First-principles data

* pristine monoclinic ZrO2(-111), surface O atom (bonded to 3 Zr, and to Hf of the adsorbate; 0.5 Å below the adsorbate-free surface's top heavy atom) beside the adsorbed product of the step Hf(NMe2)3* → Hf(NMe2)2* + NMe2* (earlier: Hf(NMe2)4 dissociates at its bond to NMe2), surface coverage 0.75 nm⁻²: r2SCAN+rVV10 (remark: the product may have lower forms) O-Zr bond length (min) 2.33 Å, largest bond length d(O–Zr) 2.47 Å, r(O_surf–Hf_ads) 1.99 Å